Calculated properties

HSE06 predicts that a K substitutional on Cd (KCd) in wurtzite cadmium(II) sulfide (remark: this charge state isn't settled) has a distance between K and its nearest neighbor S in the +1 charge state of 2.87 Å, a displacement of K from the lattice site in charge state +1 of 1.92 Å, a distance between K and its nearest neighbor S in the -1 charge state of 2.87 Å and a displacement of K from the lattice site in charge state -1 of 0.21 Å.
transition-state theory with Eckart tunneling on r2SCAN-D4//ωB97X-D3(BJ) gives the gas-phase protolysis GaH2F + H2 → GaH3 + HF (remark: the same calculation in ωB97M-V missed its lab check on rates) a log10 of the high-pressure-limit rate constant (cm³ molecule⁻¹ s⁻¹) at 100 °C of -24.7, a log10 of the high-pressure-limit rate constant (cm³ molecule⁻¹ s⁻¹) at 200 °C of -22.0, a log10 of the high-pressure-limit rate constant (cm³ molecule⁻¹ s⁻¹) at 300 °C of -20.2 and a log10 of the high-pressure-limit rate constant (cm³ molecule⁻¹ s⁻¹) at 400 °C of -18.9.